Computed values

[r²SCAN+rVV10] substrate-free ZrO2 film with a thickness of 8 cation layers, cut parallel to the (010) plane of the polar Pca21 crystal, polar axis c, in-plane lattice relaxed, with areas as cut, bare (remark: not checked against measurements): ratio of mid-film to bulk polar displacement along the bulk polar direction = 105 %, magnitude of the lateral cation–anion polar displacement at the film's mid-thickness = 0.304 Å, abs. OOP polar displacement, cations vs. anions, film center = 0.000 Å